Computed values

formula & space group & system & functional & lattice parameter along the a axis [Å] & c-axis length [Å] & avg. dopant–NN distance (3 neighbors) [Å] & relative change in volume per atom [%] \\
\hline
TaMoSe4 & P-6m2 & P_Se (next to 3 Ta), 1 in every 16 substituted & PBE+D3(BJ) & 3.350 & 12.59 & 2.437 & -0.690 \\